DFT results

α-AlF<sub>3</sub>(01-12) with one extra AlF<sub>3</sub> formula unit, reaction Al* + 3 F* + 2 H2O(g) → AlF(OH)2(g) + 2 HF(g) at the added Al atom (originally bonded to 5 F), 1.92 nm² surface cell
functional: HSE06-D3(BJ)//r2SCAN+rVV10
remark: r2SCAN+rVV10 missed its lab check on which materials etch
overall ΔE per removed atom: 4.08 eV